Calculated properties

Calculations on the reaction O-H* + Hf(NEtMe)4 → O-Hf(NEtMe)3* + HNEtMe (Hf(NEtMe)4 = tetrakis(ethylmethylamido)hafnium) at a full inhibitor layer of bis(dimethylamino)dimethylsilane (bound by SiMe2(NMe2)2 + H* → SiC4H12N* + C2H7N; 2.1 per nm²) on a-SiO₂ with a surface OH coverage of 4.1 per nm² (lateral cell area 1.45 nm², under 10 Pa of gas) with transition-state theory on r2SCAN+rVV10 (remark: not checked against measurements; from a constrained structure, not a true saddle; one patch of a glass that a learned potential made; the slab has a lower form; with estimated vibrations) yield an activation energy for reaction out of the adsorbed state from the Arrhenius equation at 250 °C of 0.82 eV, a log10 of the pre-exponential factor for the reaction from the adsorbed state in s⁻¹ at 250 °C of 8.7, a log10 of the first-order rate constant for reaction of the adsorbed species, in s⁻¹, at 250 °C of 0.8, a decadic logarithm of the reverse reaction rate constant, k in s⁻¹, at 250 °C of 2.2 and a base-10 logarithm of the reactive sticking coefficient, 250 °C of -13.1.